First-principles data

r²SCAN on r²SCAN+rVV10 geometries run on Si(100)-(2×1) with two H atoms per dimer, one at each end, surface Si atom (bonded to H and 2 Si, and to S of the adsorbate; 0.1 Å above the adsorbate-free surface's top heavy atom) beside reacted COS (inserted into a surface Si-Si bond), surface concentration Γ = 0.85 nm⁻² (remark: other products may be lower) finished: ground-state partial charge on Si from Bader analysis = 1.18 e, Bader charge on Si in the core-hole state, including the charge of the hole = -0.08 e
r²SCAN on r²SCAN+rVV10 geometries run on uncovered (111) face of CoSi2 with a terminal silicon–cobalt–silicon trilayer, Si atom (in SiH3; bonded to 3 H, and to Co of the surface) of reacted Si2H6 (split into SiH3 (on Co) and SiH3 (on Co and Si)), surface concentration Γ = 0.91 nm⁻² (remark: other products may be lower) finished: ground-state partial charge on Si from Bader analysis = 1.96 e, Bader charge on Si in the core-hole state, including the charge of the hole = 1.04 e, Bader electron gain ΔN of the adsorbate in response to core ionization (overestimates the transferred charge) = 0.97
r²SCAN on r²SCAN+rVV10 geometries run on clean NiSi(010) surface (indexed in Pnma with b as the shortest axis), surface Si atom (bonded to 4 Ni and Si, and to Cl of the adsorbate; 0.1 Å below the adsorbate-free surface's top heavy atom) beside intact adsorbed SiMeCl3, surface concentration Γ = 0.89 nm⁻² (remark: the thin slab distorts; the surface is metastable, as it has a lower form; at best metastable, as a reacted form is lower) finished: ground-state partial charge on Si from Bader analysis = 0.59 e, Bader charge on Si in the core-hole state, including the charge of the hole = -0.17 e
r²SCAN on r²SCAN+rVV10 geometries run on (0001) face of SiC (4H polytype) bearing one OH per uppermost Si atom, surface Si atom (bonded to 3 C, and to O of the adsorbate; 1.7 Å below the adsorbate-free surface's top heavy atom) beside reacted atomic O (turned into HO2 (with OH from the slab, on Si)), surface concentration Γ = 1.02 nm⁻² (remark: an idealized termination; other products may be lower) finished: ground-state partial charge on Si from Bader analysis = 2.86 e, Bader charge on Si in the core-hole state, including the charge of the hole = 2.05 e